compound  symmetry  case  functional  remark  result
isolated slab with 6 metal-atom layers built from bulk P21/c HfO2 in the (100) orientation  -  with 3 H2O taken up on each face per 27 Å² cell  r²SCAN+rVV10  not checked against measurements; some molecules are loosely bound and turn easily; sensitive to the arrangement of H  mean Bader charge of H2O bound to no cations (at the face with the higher vacuum level) 0.02 e
bare monoclinic HfO2(-111)  -  reaction Hf(OCH3)2* + CH3OH(g) → Hf(OCH3)3* + H* (on O) at a top Hf atom (originally bonded to 6 O), 1.31 nm² cell  ωB97M-V//r²SCAN+rVV10  not checked against measurements; a state may be metastable  energy change on ligand uptake -1.13 eV
tetragonal AuPb3  I-42m  r2SCAN structure  r²SCAN + spin-orbit coupling + Boltzmann transport with a constant mean free path  the same calculation in r2SCAN missed its lab check  Hall carrier concentration nH at 295 K (from the magnitude of the mean RH) 2.44 ×10²² cm⁻³; Hall mobility at 295 K normalized to a 1 nm mean free path 0.938 cm² V⁻¹ s⁻¹
Si dangling bond with one back bond each to Ge, O and Si near the SiO2/Si0.5Ge0.5(001) interface (Si0.5Ge0.5 strained to Si)  -  0.7 Å into the Si0.5Ge0.5 from interface 2, total charge +1, reaction: Si-H → bare Si + H in a nearby bond  r²SCAN  one path at one site in one model; the products have a lower arrangement; the same calculation in HSE06 missed its lab check  energy of the final state relative to the neutral passivated site alone and a hole at the valence edge of Si0.5Ge0.5 2.61 eV
gas-phase protolysis Pt(CH3)3Cp + HCOOH → Pt(HCOO)(CH3)2Cp + CH4  -  -  ωB97X-D3(BJ)  -  d(Pt-C) for the reacting bond of reactant 1 2.05 angstrom; Mayer bond order of the reacting Pt-C bond in the first reactant 0.94; Hirshfeld atomic charge on platinum in reactant 1 0.49 e; second reactant's reacting H–O bond length 0.97 angstrom; Mayer's bond order for the reacting hydrogen-oxygen bond in the second-listed reactant 0.95
reactant complex of the gas-phase reaction Si(OCH3)3(CH2CH2CH3) + Si(OH)3(Si(OH)3) → Si(OCH3)2(Si(OH)3)(CH2CH2CH3) + Si(OH)3(OCH3)  -  singlet; second reactant: a molecular model of an oxygen vacancy, which is an Si-Si bond; surface modeled: silica  ωB97X-D3(BJ)  -  Si-O bond length (bond that breaks during the reaction) 1.65 angstrom; Mayer bond order of the reaction's scissile Si–O bond 1.11; scissile Si–Si bond distance 2.33 angstrom; bond order (Mayer) of the cleaving Si–Si bond 0.88; silicon–silicon distance for the bond formed by the reaction 4.19 angstrom; MBO(Si–Si) for the bond made in the reaction 0.00
bare Cu(111) substrate  -  ordered monolayer of the carboxylic acid C5H10O2 (R-COOH → RCOO* + ½ H2, R = butyl)  r²SCAN+rVV10 on rev-vdW-DF2 geometries  this kind of calculation missed its lab check  packing density with the lowest energy per molecule among 3.64, 4.55 and 5.21 3.64 molecules/nm²
gas-phase dissociation HfMeCl3 → HfMeCl2 + Cl  -  -  ωB97M-V//ωB97X-D3(BJ)  not checked against measurements  D_0 5.42 eV
diamond cubic Si  -  complex formed by a hydrogen interstitial defect and a substitutional platinum dopant (H_{i}–Pt_{Si}), net spin 1 μB at charge 0 and 0 μB at charge -1  HSE  the spin is unsure; the carrier changes its orbital on the way; from an extrapolated curve; such barriers missed their lab check, and real ones can be far lower  classical hole capture barrier at charge -1 from the configuration coordinate diagram 0.89 eV
bare monoclinic WO3(001) substrate  -  ordered monolayer of the sulfonic acid C18H38O3S (R-SO3H → RSO3* + H*, R = octadecyl, H* on a surface anion), 1.84 molecules per nm², 1 per cell  rev-vdW-DF2  this kind of calculation missed its lab check; such tilts were far too large; protons moved, so the layer isn't quite the equation's product  cant angle of the chains from the surface normal 71 °
gaseous NiF3  -  name: nickel trifluoride  PBE0-D3(BJ)//ωB97X-D3(BJ)  not checked against measurements; a ground state's spin is unsure  first adiabatic ionization energy 13.45 eV
decomposition of adsorbed CCCCC to adsorbed CCC and adsorbed C2 on the Mo(110) surface  -  -  rev-vdW-DF2  not checked against measurements  surface reaction energy ΔE, each adsorbate in its own cell -0.85 eV
reaction RuCp2(g) + SiCl4(g) + 7 H2(g) → RuSi(s) + 5 C2H4(g) + 4 HCl(g)  -  -  r²SCAN+rVV10//rev-vdW-DF2  this method missed its lab check, putting depositions too far uphill  electronic reaction energy ΔEr 1.54 eV; ΔrG at 200 °C, pi = 1 bar for every gas 1.15 eV; ΔrG at 300 °C, pi = 1 bar for every gas 0.93 eV; ΔrG at 400 °C, pi = 1 bar for every gas 0.72 eV
Sb adatom on free-standing single-layer hexagonal BN with an SW defect  -  where it lands from above  r²SCAN+rVV10  this method missed its lab check; the atom heals the defect  Δz from the sheet mid-plane (positive upward) 2.50 angstrom
the reaction AlH2(N(CH3)2)* → AlH2* + N(CH3)2* on W(110)  -  -  harmonic transition-state theory on optB88-vdW//rev-vdW-DF2  the same calculation in rev-vdW-DF2 missed its lab check on barriers  log10 k_fwd (s⁻¹) at 200 °C 8.8; log10 k_fwd (s⁻¹) at 300 °C 9.6; log10 k_fwd (s⁻¹) at 400 °C 10.3; log10 of the site-normalized backward rate constant in s⁻¹ at unit coverages, 300 °C 8.2; log10 of the fraction of gas-phase collisions with the surface that lead to reaction at 300 °C 0.0
oxidation of the Si-Si bond in the silicon cluster model SiH2(SiH3)-SiH3 by aqueous H2O2/HF  -  3 further explicit waters, etchant at 1 mol/L, its parts already together, one-step oxidation  ωB97M-V/C-PCM//B3LYP-D4  this method missed its lab check; the change with temperature is unreliable  base-10 logarithm of the per-bond Eyring rate in s⁻¹ at 80 °C and a pre-associated etchant concentration of 1 mol L⁻¹ -8.7